First-principles data

At the r2SCAN meta-GGA level, Zr₃SnO₈ (P4̄3m, no. 215) shows a K0 of 224 GPa.